Simulation summary

compound & space group & method & net magnetization [μ_B/atom] \\
\hline
Ni2Co5Cu & Cmmm & hybrid DFT (HSE06) & 1.35 \\
As2BaMnO2PbZn2 & I4mm, #107 & DFT-PBEsol & 0.49 \\